DFT results

Crystal; Case; Theory; Remark; Adsorption energy difference from the bare surface (positive if weaker) [eV]
atomic Cl adsorbed on Si-terminated CoSi2(111) precovered with 4.0 (Cp) per nm²; 1.49 nm² cell; RPBE//rev-vdW-DF2; "the same calculation in rev-vdW-DF2 missed its lab check on clean surfaces; the surface itself rearranges; the layer rearranges into a lower form than its reference; the clean surface's cell may differ in width"; 0.16
NbF5 adsorbed on the Si-terminated NbSi2(10-12) surface pre-covered by 13.7 F nm⁻²; A = 1.53 nm²; optB88-vdW//rev-vdW-DF2; "the same calculation in rev-vdW-DF2 missed its lab check on clean surfaces; the surface itself rearranges; an adsorbed state may be short-lived; it may split as it lands; a ligand has nearly left the adsorbed molecule; may include a further rebuilding of the surface; it binds differently on the clean surface"; 0.16
CH3OH adsorbed on Mo(110) precovered with 2.3 acac per nm²; 1.75 nm² cell, acac: acetylacetonate; r2SCAN+rVV10//rev-vdW-DF2; "the same calculation in rev-vdW-DF2 missed its lab check on clean surfaces; the layer has a lower arrangement that the search missed; the clean surface's cell may differ in width"; -0.13
atomic H adsorbed on Al-terminated θ-CuAl2(001) precovered with 1.1 iPr-amd per nm²; 1.83 nm² cell, iPr-amd: N,N'-diisopropylacetamidinate; RPBE//rev-vdW-DF2; "the same calculation in rev-vdW-DF2 missed its lab check on clean surfaces; the clean surface's cell may differ in width"; -0.04
N(CH3)2 adsorbed on Si-terminated tetragonal MoSi2(112) precovered with 1.2 N(CH3)2 per nm²; A = 1.65 nm²; RPBE//rev-vdW-DF2; "the same calculation in rev-vdW-DF2 missed its lab check on clean surfaces; the clean surface's cell may differ in width"; 0.09
atomic H on Cp-precovered Ir(111) (1.2 Cp/nm²); A = 1.61 nm²; r2SCAN+rVV10//rev-vdW-DF2; "the same calculation in rev-vdW-DF2 missed its lab check on clean surfaces; the clean surface's cell may differ in width"; 0.04
RhCl3 adsorbed on Rh(111) precovered with 7.9 NH per nm²; 1.01 nm² cell; RPBE//rev-vdW-DF2; "the same calculation in rev-vdW-DF2 missed its lab check on clean surfaces; an adsorbed state may be short-lived; it may split as it lands"; 1.12
AlI3 adsorbed on an Al3Sc(111) surface terminated by aluminum and scandium and already carrying 3.0 cyclopentadienyl ligands per square nanometer; A = 2.03 nm²; optB88-vdW//rev-vdW-DF2; "the same calculation in rev-vdW-DF2 missed its lab check on clean surfaces; an adsorbed state may be short-lived; may include a further rebuilding of the surface; the clean surface's cell may differ in width; it binds differently on the clean surface"; 1.31
CFO on O/Ru(0001) at an O precoverage of 9.8 atoms/nm²; A = 1.02 nm²; optB88-vdW//rev-vdW-DF2; "the same calculation in rev-vdW-DF2 missed its lab check on clean surfaces; an adsorbed state may be short-lived"; 0.62
SiH3SiH2 adsorbed on the Si-terminated TaSi2(10-12) surface pre-covered by 9.2 Cl nm⁻²; A = 1.53 nm²; RPBE//rev-vdW-DF2; "the same calculation in rev-vdW-DF2 missed its lab check on clean surfaces; the surface itself rearranges; the layer rearranges into a higher form than its reference, and a lower one may exist; the layer has a lower arrangement that the search missed; may include a further rebuilding of the surface; the layer is metastable; the clean surface was searched harder than the layer"; 2.08
SiH3N(CH3)2* on Ni/Si-terminated NiSi(111) bearing 1.3 pre-adsorbed N,N′-diisopropylacetamidinate (iPr-amd) ligands per nm²; 1.54 nm² cell, iPr-amd: N,N'-diisopropylacetamidinate; RPBE//rev-vdW-DF2; "the same calculation in rev-vdW-DF2 missed its lab check on clean surfaces; an adsorbed state may be short-lived; it may split as it lands; the clean surface's cell may differ in width"; 1.22
RhCl3 on the Si-terminated RhSi(011) surface (MnP type, axes b < a < c) with a precoverage of 7.6 Cl per nm²; A = 1.58 nm²; RPBE//rev-vdW-DF2; "the same calculation in rev-vdW-DF2 missed its lab check on clean surfaces; the layer rearranges into a higher form than its reference, and a lower one may exist; an adsorbed state may be short-lived; it may split as it lands"; 3.61
SiH3CH3 adsorbed on Ni-terminated δ-Ni2Si(100) (axes b < a < c) precovered with 13.4 Si per nm²; A = 1.05 nm²; r2SCAN+rVV10//rev-vdW-DF2; "the same calculation in rev-vdW-DF2 missed its lab check on clean surfaces; it may split as it lands; it binds differently on the clean surface"; 1.71
TiI4 adsorbed on Al-terminated γ-TiAl(110) precovered with 8.8 CH3 per nm²; A = 1.37 nm²; r2SCAN+rVV10//rev-vdW-DF2; "the same calculation in rev-vdW-DF2 missed its lab check on clean surfaces; the surface itself rearranges; the energy of spin polarization is rev-vdW-DF2's; the layer rearranges into a lower form than its reference; the layer has a lower arrangement that the search missed; the search may have missed a lower arrangement of the layer; may include a further rebuilding of the surface; the layer is metastable; the slab's lower magnetic state isn't used; it binds differently on the clean surface"; 0.21
SiH3SiHSiH3 on CoSi(100) (Co/Si termination) precovered by N,N′-dimethylacetamidinate at 3.2 per nm²; 1.56 nm² cell, Me-amd: N,N'-dimethylacetamidinate; optB88-vdW//rev-vdW-DF2; "the same calculation in rev-vdW-DF2 missed its lab check on clean surfaces; the layer has a lower arrangement that the search missed; the clean surface's cell may differ in width"; 3.33